Simulation summary

interstitial O atom in the vicinity of the a-Al2O3/a-InGaZnO4 interface, 3.9 Å into the amorphous InGaZnO4 from interface 1, bonded to 1 Ga + 2 O at charge +2, bonded to 1 Ga + 2 In at charge -2; HSE06 (remark: one site in one model); total spin magnetic moment (q = -2): 0.00 μ_B; closest-neighbor bond length of the O atom, to In, charge state -2: 1.998 Å; IAO charge of the O atom, charge state -2: -0.82 e
vacant O site near the boundary between non-crystalline SiO2 and non-crystalline InGaZnO4 (model 2), 0.5 Å into the amorphous InGaZnO4 from interface 1, at a site bonded to 1 In + 1 Si + 1 Zn; HSE06 (remark: one site in one model); total spin magnetic moment (q = +1): 1 μ_B; d_min(Zn-In) across the vacancy, q = +1: 3.37 Å; largest atomic Hirshfeld spin population, on In, charge state +1: 0.31 μ_B
near-interface carbon interstitial in SiO2/4H-SiC(1-100), 5.7 Å into the amorphous SiO2 from interface 1, bonded to 1 O + 1 Si at charge +2, bonded to 1 O + 2 Si at charge -2; HSE06 (remark: one site in one model; the defect moves or rebonds away from this site); total spin magnetic moment (q = -2): 0.00 μ_B; closest-neighbor bond length of the C atom, to O, charge state -2: 1.51 Å; IAO charge of the C atom, charge state -2: -0.87 e
SiO2/Si(111) interface, Si dangling bond (backed by three Si, a centre of the Pb family) near the interface, 0.9 Å into the Si from interface 2; HSE06 (remark: one site in one model); total spin magnetic moment (q = +1): 0.00 μ_B; nearest-neighbor distance of the Si atom, to Si, charge state +1: 2.309 Å; IAO charge of the Si atom, charge state +1: 0.27 e
interstitial O near the interface of amorphous HfO2 on amorphous In3GaZn2O8, 1.8 Å into the amorphous In3GaZn2O8 from interface 1, bonded to 1 Hf + 1 O at charge +2, bonded to 1 Hf + 2 Zn at charge -2; HSE06 (remark: one site in one model; its depth differs with its charge); total spin magnetic moment (q = -1): 1 μ_B; closest-neighbor bond length of the O atom, to Zn, charge state -1: 2.087 Å; IAO charge of the O atom, charge state -1: -0.65 e; largest atomic Hirshfeld spin population, on O, charge state -1: 0.79 μ_B